First-principles data

We ran DFT-PBEsol on tetragonal Sr2OTe (P4/nmm) (6 GPa) and found that its directionally averaged hole effective mass (harmonic mean) is 0.572 m_0 and its 50th-percentile optical transition energy is 5.620 eV.
When trigonal Sr2CdH6 (P-3m1) (constrained to the Sr2MgH6 lattice) is calculated with DFT (LDA), the directionally averaged hole effective mass (harmonic mean) is 0.344 m_0.
When tetragonal PtS (P42/m) ([100], [001] shear strain component = +2.25%) is calculated with GFN1-xTB (tight binding) (remark: doubtful), the directionally averaged hole effective mass (harmonic mean) is 0.748 m_0.
We ran DFT-PBEsol on monoclinic Cr2P2O7 (P21/c) (remark: doubtful) and found that its directionally averaged hole effective mass (harmonic mean) is 6.465 m_0.
When monoclinic SiO2 (P21/c) ((100) plane strained biaxially by -2.25%, remaining dimensions unchanged) is calculated with DFT (r2SCAN), the directionally averaged hole effective mass (harmonic mean) is 2.622 m_0, the ΔE vs. the undeformed cell is 2.066 meV/atom and the average in-plane stress (tensile positive) is -1.031 GPa.
When orthorhombic Ba2GeO4 (Ama2) is calculated with HLE16 (remark: doubtful), the directionally averaged hole effective mass (harmonic mean) is 7.812 m_0.
When C4H12Br4FeP (F-43m) (at 1 GPa) is calculated with HSE06+D3, the directionally averaged hole effective mass (harmonic mean) is 1.016 m_0 and the largest atomic spin magnetic moment is 3.940 μB.
We ran rVV10 on triclinic C6H14P4O4Te2 (P-1) (+2.4% isotropic strain within the (001) plane) and found that its directionally averaged hole effective mass (harmonic mean) is 2.493 m_0, its ΔE vs. the undeformed cell is 0.948 meV/atom and its average in-plane stress (tensile positive) is 0.447 GPa.
We ran HSE12 on C2H6Zn (P21/c) (remark: doubtful) and found that its directionally averaged hole effective mass (harmonic mean) is 2.733 m_0.
When orthorhombic RbPbIBr2 (Cmc21) is calculated with DFT (r2SCAN) (remark: doubtful), the directionally averaged hole effective mass (harmonic mean) is 0.792 m_0.
We ran DFT (r2SCAN) on trigonal GeSi5 (P-3m1) (-1% uniaxial deformation along [0001]) and found that its directionally averaged hole effective mass (harmonic mean) is 0.203 m_0, its ΔE vs. the undeformed cell is 1.263 meV/atom and its applied uniaxial stress (σ > 0 for tension) is -1.931 GPa.
When rhombohedral Ag2HfWO6 (R3) is calculated with DFT (r2SCAN) (remark: doubtful), the directionally averaged hole effective mass (harmonic mean) is 2.120 m_0.